According to r²SCAN, Sb on Al's site in α-Al2O3 (R-3c) (charge -2, Sb relaxed off the site) has a smallest eigenvalue of the on-site force-constant matrix of Sb of 16.7 eV/Å², a Sb self-force constant in the principal direction of intermediate stiffness of 28.0 eV/Å² and a largest eigenvalue of the on-site force-constant matrix of Sb of 28.0 eV/Å².

According to r2SCAN on HSE06 geometries, a vacancy of O next to a vacancy of Si in α-quartz SiO2 (P3221) (charge +1, spin 1/2, about C1 symmetry, nucleus: O with 2 Si at 1.59 to 1.64 Å, 3.52 Å from the atom with the most spin) (remark: this charge is never the stable one) has a ¹⁷O quadrupole coupling constant of -4.93 MHz and a net spin within the atom's Voronoi cell of 0.047 electrons.

At the HSE06 on r2SCAN geometries level, an In atom (neighbours O at 2.09, 2.09, 2.11, 2.23, 2.29 and 2.59 Å; nearest metal Zn at 2.89 Å; 4.53 Å from the defect) at interstitial H (charge 0; as H on metal; nearest metals Zn at 1.8 Å, Zn at 1.8 Å, Zn at 2.9 Å, Zn at 3.1 Å and In at 3.6 Å) in amorphous In-Zn oxide (In:Zn = 1:1) (remark: a learned potential made the glass; this method's Ga and In couplings were 30 to 70% too small in two measured radicals; the isotropic part lacks core polarization; this form is never the stable one in HSE06) shows an isotropic hyperfine interaction with the indium-115 nucleus of -23.5 MHz, a principal ¹¹⁵In hyperfine coupling constant of least magnitude of -21.9 MHz, a principal hyperfine parameter Aii of ¹¹⁵In (second largest in magnitude) of -24.2 MHz and a principal hyperfine parameter Aii of ¹¹⁵In (largest in magnitude) of -24.4 MHz.

According to rev-vdW-DF2 with spin-orbit coupling, a GaSe-type GaTe monolayer on a polar α-In2Se3 monolayer (1×1 on 1×1 cells, the polar layer strained to fit, the polar layer's dipole towards GaSe-type GaTe, which lies on its fourfold side) (remark: not checked against measurements) has an absolute Γ-point VBM position (referenced to the vacuum above) of -5.202 eV, a VBM weight on layer 1 from the bottom of 100 %, a VBM weight on layer 2 from the bottom of 0.00 %, a CBM at Γ vs. vacuum (top surface) of -4.391 eV, a projected weight of the lowest-energy conduction band state on layer 1 from the bottom of 59 % and a projected weight of the lowest-energy conduction band state on layer 2 from the bottom of 41 %.

According to PBEsol on rescaled r2SCAN geometries, a freestanding 0.94-nm-thick (10-10)-oriented thin film of ruthenium metal (Ru) (P6_3/mmc) (atomic layers: 8, termination: Ru (both surfaces), as-cut outer layer spacing: 0.78 Å) (remark: not checked against measurements) has an energy ΔE above the bulk crystalline phase (T = 0 K) of 0.612 eV atom⁻¹ and a (E − E_bulk)/A at 0 K (A the nominal surface area) of 3.43 J/m^2.

According to r2SCAN+rVV10, the Ni(CO)4/NiAl(110) adsorption system with a bare substrate (molecular adsorption, coverage 1.08 nm⁻²) (remark: partly dissociated, with a bond stretched by over 18%; at best metastable, as a reacted form is lower in r2SCAN+rVV10) has a shortest Ni-Al bond length between adsorbate and surface of 2.67 Å, a shortest Ni(ads)–Ni(surf) bond of 2.51 Å, a shortest C-Ni bond length between adsorbate and surface of 1.78 Å, a largest Δr(Ni–C) upon adsorption of 0.343 Å and a largest Δr(C–O) upon adsorption of 0.026 Å.

At the LAK on r2SCAN geometries level, an O atom (bonded to 1 In, 1 Ga and 1 Zn; 3.11 Å from the defect) at interstitial H (charge -1; as H on metal; nearest metals Zn at 1.6 Å, Zn at 1.7 Å, Ga at 2.8 Å, Zn at 3.3 Å and Ga at 3.3 Å) in a-In–Ga–Zn–O with cation ratio In:Ga:Zn = 2:1:2 (remark: such values missed their lab check; a learned potential made the glass; usually not the lowest form at this charge) shows a C_Q(¹⁷O) of 5.27 MHz.

At the r2SCAN+rVV10 level, the etch step (*N)3Si(NH2) + H2O(g) → (*N)2Si(NH2)(OH) + *NH (H2O breaking the Si-N back bond) on NH2/NH-terminated β-Si3N4(10-10) (4.5 NH2/nm², 4.5 NH/nm²) (1.32 nm² slab model) (remark: not checked against measurements) shows an E_ads of the reactant (negative if bound) of -0.61 eV and a reaction energy at the most favourable site found (product relative to separated reactants) of -0.54 eV.

At the LAK ΔSCF on r2SCAN geometries level, an In atom (neighbours O at 2.09, 2.19, 2.22 and 2.29 Å; H at 1.74 Å; nearest metal Zn at 2.92 Å; 1.74 Å from the defect) at interstitial H (charge -1; as H on metal; nearest metals In at 1.7 Å, In at 2.4 Å, In at 3.1 Å, Zn at 3.3 Å and Zn at 3.6 Å) in amorphous In-Ga-Zn oxide (In:Ga:Zn = 4:2:3) (remark: not checked against measurements; a learned potential made the glass; usually not the lowest form at this charge; without the cell's charged background, about 0.2 eV higher per unit of positive charge) shows an In 3d core-level binding energy shift relative to the In average in the defect-free film of -0.26 eV.

At the HSE06 level, the V_S vacancy in freestanding 1L-WS2 (2H phase) at biaxial strain ε = +2% (tensile) (remark: such values missed their lab check) shows a (0/1-) acceptor level above the valence band of 1.75 eV, a (0/1-) acceptor level below the conduction band of 0.13 eV and a charge-state transition energy E(0/-1) on the absolute vacuum scale of -4.28 eV.

At the LAK with a full core hole on r2SCAN geometries level, an O atom (neighbours Zn at 1.92 Å (which has 4 O), Zn at 2.00 Å (4 O), Zn at 2.01 Å (4 O), Zn at 2.05 Å (4 O); 2.42 Å from the defect) at an O vacancy (charge +2; the missing O was bonded to 1 Ga and 3 Zn; nearest metals Zn at 2.2 Å, Zn at 2.4 Å, Ga at 2.4 Å, Zn at 2.6 Å and Ga at 3.1 Å) in a-In–Ga–Zn–O with cation ratio In:Ga:Zn = 1:1:4 (remark: such values missed their lab check; a learned potential made the glass) shows a ΔE_onset (O K-edge XAS, relative to the same atom without the defect) of -0.10 eV and a shift in the center of gravity of the O K-edge absorption relative to the same atom without the defect of -0.29 eV.

According to binary-encounter-Bethe (BEB) theory on Hartree-Fock orbitals with an ωB97M-V threshold, gaseous In(NMe2)2 (name: bis(dimethylamido)indium) (remark: not checked against measurements; its ionization threshold is unsure) has a total electron impact ionisation cross-section at 50 eV of 18.7 Å², a total electron impact ionisation cross-section at 70 eV of 19.9 Å², a total electron impact ionisation cross-section at 100 eV of 19.5 Å², a total electron impact ionisation cross-section at 200 eV of 15.7 Å², a total electron impact ionisation cross-section at 500 eV of 9.38 Å² and a total electron impact ionisation cross-section at 1000 eV of 5.74 Å².